Computed values

ωB97M-V/SMD//B3LYP-D4 run on the aqueous cleavage of the Si-N bond of Si(NH2)2-NH in the ring Si(NH2)2NH(SiH2NH)3 (a cluster model of silicon nitride) by acid hydrolysis with H3O⁺, 3 further explicit waters, etchant at 1 mol/L, associative path (remark: this method missed its lab check; the change with temperature is unreliable; probably overstates the barrier, as another protonated group would leave first; ωB97M-V's Si-N barriers are far below those from measured etch rates) finished: Gibbs free energy barrier at 80 °C (largest rise from the reactants or any preceding minimum, including off-path minima) = 70.3 kJ mol⁻¹, log10 k (Eyring, per bond, k in s⁻¹, 80 °C, 1 M etchant) = 2.5, Gibbs free energy barrier at 160 °C (largest rise from the reactants or any preceding minimum, including off-path minima) = 71.6 kJ mol⁻¹, log10 k (Eyring, per bond, k in s⁻¹, 160 °C, 1 M etchant) = 4.3